First-principles data

- RhTi₂C (space group #166): GGA-PBEsol bulk modulus B 211 GPa
- RhCrAs (space group #189), (10-10) surface plane, 11.1-Å-thick slab: AM05 (remark: not the ground state) N(E) within ~0.2 eV of EF 0.829 states/eV per atom, spin polarization near the Fermi level 39.59 %, maximum spin magnetic moment on a single atom 3.658 μB
- Cd₇MgO₈ (space group #156): r2SCAN meta-GGA unit-cell parameter a 7.183 Å, unit cell dimension c 5.598 Å
- Hf2TaSe6, neutral Se vacancy (next to 3 Hf) in a sheet, 27-atom cell: vdW-DF-cx (remark: doubtful) N(E) within ~0.4 eV of EF 0.393 states/eV per atom
- PbPdTh (space group #216), Ir at the Pd position (Ir_Pd), 1/8 substitution: HSE06 hybrid DFT theoretical largest energy gap near the Fermi level 0.396 eV, theoretical energy gap between occupied and unoccupied states 0.000 eV
- PdIrHfSc (space group #216), (110) surface plane, 11.5-Å-thick slab: vdW-DF-C09 (remark: doubtful: it includes the strain energy of another functional's geometry) surface energy per unit area 1.89 J/m²
- Ru₄NbY₃ (space group #123), neutral Ru-on-Nb antisite defect (Ru_Nb), 32-atom host supercell, chemical potentials taken from the elemental phases: r2SCAN meta-GGA defect formation energy 2.67 eV
- Mg2CdZnO4 (space group P3m1), (11-20) surface, 5.0 Å film: r2SCAN meta-GGA theoretical direct gap Eg,dir 2.135 eV
- K2YSbS4 (space group P2/m), neutral Sb-on-S antisite (next to 2 Sb and 1 Y), 32-atom cell, from the pure elements: WC (remark: doubtful: it includes the strain energy of another functional's geometry) defect formation energy 3.13 eV
- CuScSrTe₃ (space group #63): HSE06 hybrid DFT atomic volume 27.9 Å^3/atom
- TlRb₂Br₃ (space group #71), (010) surface plane, 10.1-Å-thick slab: GGA-PBEsol surface energy per unit area 0.10 J/m²
- TaZn3 (space group P63/mmc), (0001) surface, 15.5 Å film: DFT-LDA (remark: doubtful: it includes the strain energy of another functional's geometry) surface energy per unit area 2.34 J/m²
- GaPtZr₄ (space group #124), (101) surface plane, 8.4-Å-thick slab: AM05 (remark: doubtful: it includes the strain energy of another functional's geometry) surface energy per unit area 1.94 J/m²
- Au₉Mg₂ (space group #12), (001) surface plane, 18.7-Å-thick slab: WC (remark: doubtful: it includes the strain energy of another functional's geometry) surface energy per unit area 1.51 J/m²
- In2AlN2As (space group P3m1), S substituting for As, 1 in 4: r2SCAN meta-GGA unit-cell parameter a 3.671 Å, unit cell dimension c 9.040 Å, average distance from the dopant site to its 4 nearest neighbors 2.445 Å, relative change in mean atomic volume -0.273 %
- SnHgS2 (space group P-3m1): GGA-PBEsol (remark: without LO-TO splitting) ω_max(Γ) 339 cm⁻¹
- Ag₃Rb₂CsAsP (space group #160): TM atomic volume 28.7 Å^3/atom
- RhInO₃ (space group #62), (100) surface plane, 10.8-Å-thick slab: HSE06 hybrid DFT ionization potential (IP) 6.02 eV
- CrNa₃O₄ (space group #121), (100) surface plane, 10.0-Å-thick slab: r2SCAN meta-GGA vacuum work function 3.26 eV
- PtNiO₃ (space group #148): HSE06 hybrid DFT (remark: not the ground state) magnetization M 0.40 μB/atom
- GaTa₄B (space group #124): SOGGA N(E) within ~0.4 eV of EF 0.479 states/eV per atom
- Cu₅Pd₂Rh (space group #69), Pt at the Rh position (Pt_Rh), 1/4 substitution: r2SCAN meta-GGA substitutional energy -0.84 eV
- Rh2Cu5 (space group C2/c), (001) surface, 10.0 Å film: DFT-LDA (remark: doubtful: it includes the strain energy of another functional's geometry) surface energy per unit area 2.82 J/m²
- Cd₅MgS₂Se₄ (space group #146), Ga at the Cd position (Ga_Cd) (next to 1 S and 3 Se), 1/10 substitution: r2SCAN meta-GGA substitutional energy 1.28 eV
- antifluorite sodium selenide (space group #225), neutral vacancy on the Na sublattice (V_Na), supercell of 24 atoms: r2SCAN meta-GGA theoretical largest energy gap near the Fermi level 2.705 eV, theoretical energy gap between occupied and unoccupied states 0.000 eV
- Ti2STe3 (space group Pm): r2SCAN+D3(BJ) formation enthalpy -1.01 eV per atom
- Zn₅VHf₆ (space group #65), (010) surface plane, 6.9-Å-thick slab: SevenNet-0 (machine-learned potential) surface energy per unit area 1.54 J/m²
- Al₇Nb₄Ta₂ (space group #166): r2SCAN meta-GGA theoretical VBM–CBM gap 0.00 eV
- Zn₄Cu₈Ca (space group #12), In at the Zn position (In_Zn), 1/8 substitution: HSE06 hybrid DFT substitutional energy 0.32 eV
- AlCr₃FeMgO₈ (space group #160), N at the O position (N_O) (next to 3 Cr and 1 Fe), 1/16 substitution: GGA-PBEsol (remark: not the ground state) N(E) within ~0.4 eV of EF 0.348 states/eV per atom, spin polarization near the Fermi level -20.71 %, net spin magnetisation per cell 25.52 μB, maximum spin magnetic moment on a single atom 3.388 μB
- Zr₃HfCl₈ (space group #8): HSE06+D3(BJ) theoretical VBM–CBM gap 1.34 eV
- TiWMoAl (space group F-43m), (110) surface, 6.6 Å film: HSE06 hybrid DFT N(E) within ~0.2 eV of EF 0.486 states/eV per atom